[ωB97M-V//ωB97X-D3(BJ)] gas-phase dissociation MoMeF2⁺ → MoMeF⁺ + F (remark: not checked against measurements): dissociation energy at 0 K = 4.91 eV
[ωB97M-V//ωB97X-D3(BJ)] MoI₄⁺ → MoI₃⁺ + I (gas phase) (remark: not checked against measurements; includes a large, rough spin-orbit shift; unsure, as CCSD(T) disagrees): dissociation energy at 0 K = 2.30 eV
[ωB97M-V//ωB97X-D3(BJ)] dissociation of AlH₂Br⁻ into AlHBr⁻ and H in the gas phase (remark: not checked against measurements): dissociation energy at 0 K = 2.41 eV
[ωB97M-V//ωB97X-D3(BJ)] SiF⁺ → F⁺ + Si (gas phase) (remark: not checked against measurements): dissociation energy at 0 K = 16.40 eV
[ωB97M-V//ωB97X-D3(BJ)] the gas-phase dissociation SeH(NCO)⁺ → SeH + NCO⁺ (remark: not checked against measurements): dissociation energy at 0 K = 4.99 eV
[ωB97M-V//ωB97X-D3(BJ)] CH₂FBr⁺ → CHFBr⁺ + H (gas phase) (remark: not checked against measurements): dissociation energy at 0 K = 1.76 eV
[ωB97M-V//ωB97X-D3(BJ)] CoCl₂(NH₂)⁺ → CoCl(NH₂)⁺ + Cl (gas phase) (remark: not checked against measurements; a ground state's spin is unsure): dissociation energy at 0 K = 1.59 eV
[ωB97M-V//ωB97X-D3(BJ)] the gas-phase dissociation Ir(hfac)(CO)⁺ → Ir(CO) + hfac⁺ (rearranged), hfac: hexafluoroacetylacetonato (remark: not checked against measurements): dissociation energy at 0 K = 5.45 eV
[ωB97M-V//ωB97X-D3(BJ)] the gas-phase dissociation Ti(NMe2)⁻ → Ti⁻ + NMe2 (remark: not checked against measurements): dissociation energy at 0 K = 3.40 eV
[ωB97M-V//ωB97X-D3(BJ)] gas-phase dissociation BH3(py)⁻ → BH2(py)⁻ + H, py: pyridine (remark: not checked against measurements): dissociation energy at 0 K = 3.09 eV
[ωB97M-V//ωB97X-D3(BJ)] As⁻ + I dissociation channel of gas-phase AsI⁻ (remark: not checked against measurements): dissociation energy at 0 K = 2.73 eV
[ωB97M-V//ωB97X-D3(BJ)] gas-phase dissociation HfCp2F2⁺ → HfCp2F + F⁺ (remark: not checked against measurements): dissociation energy at 0 K = 15.32 eV
[ωB97M-V//ωB97X-D3(BJ)] the gas-phase dissociation SH(NMe2)⁻ (in loosely held pieces) → S(NMe2)⁻ + H (remark: not checked against measurements): dissociation energy at 0 K = 1.88 eV
[ωB97M-V//ωB97X-D3(BJ)] the gas-phase dissociation SnCl3(OiPr)⁻ → SnCl3⁻ + OiPr (remark: not checked against measurements): dissociation energy at 0 K = 1.28 eV
[ωB97M-V//ωB97X-D3(BJ)] Rh(CO)₃(NO)⁺ → Rh(CO)₃⁺ + NO (gas phase) (remark: not checked against measurements; far from the other functionals): dissociation energy at 0 K = 1.14 eV
[ωB97M-V//ωB97X-D3(BJ)] the gas-phase dissociation CH2FCHF2⁺ → CHF2CH2 + F⁺, parent molecule: 1,1,2-trifluoroethane (remark: not checked against measurements): dissociation energy at 0 K = 10.83 eV
[ωB97M-V//ωB97X-D3(BJ)] gas-phase dissociation Nb(NtBu)H⁻ → Nb(NtBu) + H⁻ (remark: not checked against measurements; a ground state's spin is unsure): dissociation energy at 0 K = 2.94 eV
[ωB97M-V//ωB97X-D3(BJ)] the gas-phase dissociation HfMe3⁺ → HfMe2 + CH3⁺ (remark: not checked against measurements; the spin-orbit correction may lower a closed shell slightly too much): dissociation energy at 0 K = 6.61 eV
[ωB97M-V//ωB97X-D3(BJ)] the gas-phase dissociation WO2(OMe)2⁺ → WO2(OMe) + OCH3⁺ (rearranged) (remark: not checked against measurements): dissociation energy at 0 K = 1.67 eV
[ωB97M-V//ωB97X-D3(BJ)] gas-phase dissociation Mo(MeCp)(CO)(NO)⁻ → Mo(MeCp)(CO)⁻ + NO (remark: not checked against measurements; a ground state's spin is unsure): dissociation energy at 0 K = 3.83 eV
[ωB97M-V//ωB97X-D3(BJ)] gas-phase reaction TaCl₃(NH₂)⁻ → TaCl₂(NH₂) + Cl⁻ (remark: not checked against measurements; spin-contaminated; a ground state's spin is unsure): dissociation energy at 0 K = 2.26 eV
[ωB97M-V//ωB97X-D3(BJ)] gas-phase dissociation n-C3F7⁻ → C2F5⁻ + CF2, parent molecule: heptafluoropropyl radical (remark: not checked against measurements): dissociation energy at 0 K = 2.32 eV
[ωB97M-V//ωB97X-D3(BJ)] gas-phase dissociation SiF(NMe2)⁺ → Si(NMe2) + F⁺ (remark: not checked against measurements): dissociation energy at 0 K = 14.88 eV
[ωB97M-V//ωB97X-D3(BJ)] Si(OH)₄⁺ → Si(OH)₃⁺ + OH (gas phase) (remark: not checked against measurements): dissociation energy at 0 K = 1.56 eV